Computed values

We ran DFT-HSE06 on the In$_{2}$GaAs$_{3}$ (11$\bar{2}$0) surface [P3m1] (8.4 Å thick) and found that its IP is 5.34 eV.
When Zn substituting for Ga (4-fold site) in InGa2AlO6 [Cm] (1 in 8) is calculated with DFT-PBEsol, the lattice parameter a is 12.41 Å, the unit cell dimension b is 3.078 Å, the cell parameter along the c axis is 5.963 Å, the average distance from the dopant site to its 4 nearest neighbors is 1.974 Å and the relative variation of the volume per atom is 0.636 %.
When the (100) surface of ScInN2 [C2/m] (14.5 Å film) is calculated with PET-OMat-S+D3(BJ) (machine-learned potential), the γ$_{surf}$ is 2.37 J/m2.
We ran PET-OMAD-S (machine-learned potential) on InN [F-43m] and found that its isotropic shear modulus μ (Hill approximation) is 51.63 GPa, its Hill-averaged Young's modulus is 136.8 GPa, its c$_{11}$ is 169.7 GPa, its c$_{12}$ is 110.9 GPa, its c$_{44}$ is 75.23 GPa and its isotropic Poisson ratio (VRH) is 0.325.
When ordered Hf$_{0.5}$Zr$_{0.5}$S$_{2}$ [P2$_{1}$/m] is calculated with HSE06@PBE, the computed bandgap is 1.64 eV.
We ran DFT-r2SCAN on the WGeSi (100) surface [Ibam] (4.0 Å thick) (remark: doubtful: it includes the strain energy of another functional's geometry) and found that its γ$_{surf}$ is 1.77 J/m2.
We ran BLYP on the L11 NiCu (11$\bar{2}$0) surface (6.2 Å thick) and found that its density of states within about 0.2 eV of the Fermi energy is 1.128 states/eV per atom, its spin polarization near the Fermi level is -52.22 % and its max. atomic spin moment m$_{s}$ is 0.524 μ_B.
When the B1 sodium chloride (001) surface (8.4 Å thick) is calculated with DFT-r2SCAN, the γ$_{surf}$ is 0.20 J/m2. In experiments on it, the surface energy is 0.3 J/m² ((001) face, extrapolated to 0 K, cleavage or contact angle).
We ran DFT-PBEsol on neutral V$_{S}$ (site 2 of 2) in Li$_{3}$BS$_{3}$ (lithium orthothioborate) [Pnma] (supercell of 28 atoms) and found that its mean radial shift ⟨Δr⟩ of the defect's first neighbours (negative if inward) is -0.177 Å and its maximum atomic displacement in the host lattice is 0.274 Å.
We ran DFT-PBEsol on ordered Mg$_{0.25}$Zn$_{0.75}$F$_{2}$ [Immm] and found that its bulk modulus K is 109 GPa.
We ran DFT-PBEsol on the KFeCl$_{3}$ (001) surface [Pnma] (21.3 Å thick) and found that its net magnetic moment μ is 0.80 μB per atom.
We ran DFT-PBE on hexagonal lithium peroxide [P6$_{3}$/mmc] and found that its ΔH$_{f}$ is -1.44 eV/atom. As measured, it has a formation enthalpy of -151.7 kcal/mol for Li2O2 (298 K).
When neutral Li$_{i}$ in LiF (lithium fluoride) [Fm$\bar{3}$m] (supercell size: 54 atoms, chemical potential limit: Li-rich) is calculated with DFT-PBEsol (remark: doubtful: it includes the strain energy of another functional's geometry), the E$_{f}$ is 4.76 eV.
We ran DFT (LDA) on the Zr$_{2}$N (001) surface [P4$_{2}$/mnm] (4.9 Å thick) and found that its work function φ is 3.63 eV.
We ran SevenNet-l3i5 (machine-learned potential) on Hg substituting for Al (site 1 of 4) in Nb3Al5 [Pmmm] (1 in 20) and found that its substitution energy E$_{sub}$ is 0.97 eV.
When the AuZn (11$\bar{2}$0) surface [P6$_{3}$/mmc] (8.1 Å thick) is calculated with PW91, the computed bandgap is 0.00 eV. Experimentally, bulk AuZn (CsCl type, Pm-3m) has a band gap of 0 eV (a metal, no gap).